r2SCAN+rVV10 predicts that the sodium manganese tin sulfide Na2MnSnS4 (space group C2, #5) has a mean Bader basin volume V_Bader of Na of 9.7 Å3, a mean Bader basin volume V_Bader of Mn of 13.8 Å3, a mean Bader basin volume V_Bader of Sn of 17.4 Å3 and a mean Bader basin volume V_Bader of S of 33.0 Å3.
DFT-r2SCAN gives intermetallic MoRu4Al3 (space group P4/mmm, #123) a mean Bader basin volume V_Bader of Mo of 12.7 Å3, a mean Bader basin volume V_Bader of Ru of 20.2 Å3 and a mean Bader basin volume V_Bader of Al of 5.1 Å3.
r2SCAN+U gives Rb7DyFe6O2(PO4)8 (space group P-1) a mean Bader basin volume V_Bader of Rb of 26.9 Å3, a mean Bader basin volume V_Bader of Dy of 13.6 Å3, a mean Bader basin volume V_Bader of Fe of 8.3 Å3, a mean Bader basin volume V_Bader of P of 2.8 Å3 and a mean Bader basin volume V_Bader of O of 16.0 Å3.
DFT-r2SCAN gives the potassium sodium cadmium oxide KNaCdO2 (space group C2/c, #15) a mean Bader basin volume V_Bader of K of 20.6 Å3, a mean Bader basin volume V_Bader of Na of 8.8 Å3, a mean Bader basin volume V_Bader of Cd of 18.6 Å3 and a mean Bader basin volume V_Bader of O of 18.9 Å3.
DFT-r2SCAN predicts that intermetallic Ta2Pd9Sn (space group P4/mmm, #123) has a mean Bader basin volume V_Bader of Ta of 13.0 Å3, a mean Bader basin volume V_Bader of Pd of 16.0 Å3 and a mean Bader basin volume V_Bader of Sn of 16.8 Å3.
DFT-r2SCAN predicts that SrPtAl11 (space group C2/m) has a mean Bader basin volume V_Bader of Sr of 18.1 Å3, a mean Bader basin volume V_Bader of Pt of 34.5 Å3 and a mean Bader basin volume V_Bader of Al of 16.0 Å3.
r2SCAN+rVV10 predicts that the zinc platinum bromide Zn2PtBr8 (space group C2/m, #12) has a mean Bader basin volume V_Bader of Zn of 13.4 Å3, a mean Bader basin volume V_Bader of Pt of 16.3 Å3 and a mean Bader basin volume V_Bader of Br of 33.8 Å3.
r2SCAN+rVV10 gives Na3Sc3ZrTe8 (space group R-3m) a mean Bader basin volume V_Bader of Na of 9.9 Å3, a mean Bader basin volume V_Bader of Sc of 11.8 Å3, a mean Bader basin volume V_Bader of Zr of 15.2 Å3 and a mean Bader basin volume V_Bader of Te of 45.8 Å3.
DFT-r2SCAN predicts that intermetallic Sr2NiSn3 (space group Fmmm, #69) has a mean Bader basin volume V_Bader of Sr of 21.3 Å3, a mean Bader basin volume V_Bader of Ni of 23.3 Å3 and a mean Bader basin volume V_Bader of Sn of 36.6 Å3.
DFT-r2SCAN predicts that the barium calcium germanide BaCa2Ge2 (space group P21/m, #11) has a mean Bader basin volume V_Bader of Ba of 32.4 Å3, a mean Bader basin volume V_Bader of Ca of 16.2 Å3 and a mean Bader basin volume V_Bader of Ge of 44.6 Å3.
r2SCAN+rVV10 predicts that the rubidium thallium neptunium selenide Rb2TlNpSe4 (space group P2/m, #10) has a mean Bader basin volume V_Bader of Rb of 28.8 Å3, a mean Bader basin volume V_Bader of Tl of 24.4 Å3, a mean Bader basin volume V_Bader of Np of 21.6 Å3 and a mean Bader basin volume V_Bader of Se of 37.0 Å3.
r2SCAN+U gives the europium iron oxide Eu3FeO6 (space group Cmc21, #36) a mean Bader basin volume V_Bader of Eu of 15.1 Å3, a mean Bader basin volume V_Bader of Fe of 10.3 Å3 and a mean Bader basin volume V_Bader of O of 14.3 Å3.
DFT-r2SCAN predicts that V6SiSb (space group Pm-3, #200) has a mean Bader basin volume V_Bader of V of 11.8 Å3, a mean Bader basin volume V_Bader of Si of 17.9 Å3 and a mean Bader basin volume V_Bader of Sb of 22.0 Å3.
DFT-r2SCAN gives Y6C2NTe3 (space group C2/m, #12) a mean Bader basin volume V_Bader of Y of 15.2 Å3, a mean Bader basin volume V_Bader of C of 22.3 Å3, a mean Bader basin volume V_Bader of N of 19.5 Å3 and a mean Bader basin volume V_Bader of Te of 35.8 Å3.
DFT-r2SCAN predicts that intermetallic HfV4Mo (space group F-43m, #216) has a mean Bader basin volume V_Bader of Hf of 14.6 Å3, a mean Bader basin volume V_Bader of V of 13.7 Å3 and a mean Bader basin volume V_Bader of Mo of 20.9 Å3.
DFT-r2SCAN predicts that LaRuGa4 (space group Cmcm) has a mean Bader basin volume V_Bader of La of 21.7 Å3, a mean Bader basin volume V_Bader of Ru of 20.0 Å3 and a mean Bader basin volume V_Bader of Ga of 18.3 Å3.